DFT results

Compound & Symmetry & Case & Theory & Remark & Result \\
\hline
ordered Rb$_{0.5}$K$_{0.5}$SbS$_2$ & C2, #5 & - & r2SCAN+D3(BJ) & - & mean atomic volume 30.2 A^3/atom \\
MgSO4 & F-43m & - & DFT-PBEsol & - & median energy of optical excitations 12.40 eV \\
GaSb & - & (100)-oriented slab, thickness ≈ 14 Å, As substituted for the outermost Sb & DFT-PBEsol & - & calculated band gap E$_g$ 0.00 eV \\
Ti$_6$Ru$_7$Al$_{16}$ & Fm$\bar{3}$m, #225 & - & PBEsol+DMFT & - & maximum PM-phase persistent d-shell moment 0.274 μ_B; largest instantaneous d-shell magnetic moment 1.659 μ_B \\
Sc$_3$Hf$_9$Al$_{22}$Ga$_2$ & P1, #1 & distant dopant pair & MS1 & - & mean density of states in a window of roughly ±0.4 eV centred on E$_F$ 0.346 states/eV per atom \\
Ti2NbZn3 & P4/mmm & (110) surface, 7.9 Å film & hybrid DFT (HSE06) & doubtful: it includes the strain energy of another functional's geometry & surface energy per unit area 2.01 J m-2 \\
Sc$_6$Sn$_2$Si (10$\bar{1}$0) & P$\bar{6}$2m, #189 & d$_{slab}$ = 6.6 Å & r2SCAN+SOC & doubtful: it includes the strain energy of another functional's geometry & surface energy per unit area 1.38 J m-2 \\
Fe$_5$Pt$_4$ & I4/mmm, #139 & - & PET-OMat-S (machine-learned potential) & - & c$_{44}$ 200.0 GPa; Voigt-Reuss-Hill Poisson ratio ν$_{VRH}$ 0.324; longitudinal sound speed in the polycrystalline material 6.011 km/s; v$_t$ (polycrystal) 3.066 km/s; elastic Debye temperature θ$_D$ 439.7 K \\
Au$_6$CuAl$_2$ & Fmmm, #69 & - & BEEF-vdW & doubtful: it includes the strain energy of another functional's geometry & formation energy per atom -0.18 eV atom⁻¹ \\
Rb$_2$NbBr$_4$I$_2$ & I4/mmm, #139 & neutral missing I atom, cell size N$_{atoms}$ = 36 & DFT (r2SCAN) & - & average outward displacement of the defect's nearest neighbors 0.251 Å; maximum change in position of a host atom 0.251 Å \\
Ta4C2SbAs & P-6m2 & Si substituting for As, 1 in 4 & DFT-PBEsol & - & substitutional energy 0.40 eV \\
IrPd$_5$ (11$\bar{2}$0) & P$\bar{6}$m2, #187 & d$_{slab}$ = 8.2 Å & DFT (r2SCAN) & - & average nearest-neighbour interatomic distance 2.633 Å; extent of the slab's atomic coordinates along the surface normal 6.855 Å; shortest interatomic distance d$_{min}$ 2.493 Å \\